DFT results

A 2D slab of RuFeBr6 [R3, #146] (2 layers) was studied in DFT (LDA) (remark: doubtful), where its net spin moment equals 0.44 Bohr magnetons per atom.
The (100) facet of Zr4PtZn [C2/m, #12] (10.9 Å film) was studied in DFT-PBEsol, where its density of states N(E) averaged over approximately EF ± 0.2 eV equals 1.183 states/eV per atom.
The (100) facet of T′-lanthanum cuprate (6.0 Å film) was studied in DFT-PBEsol, where its WF equals 4.17 eV.
The (11-20) facet of silicon carbide (SiC) [R-3m, #166] (7.7 Å film) was studied in DFT (LDA), where its calculated band gap equals 0.00 eV. In experiments on bulk SiC (4H, P63mc), the band gap is 3.23 eV (300 K).
Within PBE+D3(BJ), TiSnSSe3 [Cm, #8] is found to have an average interlayer distance d of 5.864 Å.
A (100) film of SrCdGeTe4 (about 13 Å thick (on the ordered crystal's own axes)) was studied in DFT (LDA), where its IP equals 5.54 eV.
A Sb dopant on a Pt site (Sb_Pt) in VPtS4 [P-3m1, #164] (1 in 4) was studied in r²SCAN+rVV10, where its density of states N(E) averaged over approximately EF ± 0.4 eV equals 0.453 states/eV per atom, its degree of spin polarisation around EF equals 80.74 %, its M_tot per cell equals 4.998 μ_B and its maximum atom-resolved spin moment equals 1.437 μ_B.
In4AlP2As3 [R3m, #160] was studied in DFT-PBE, where its bulk modulus B equals 55 GPa.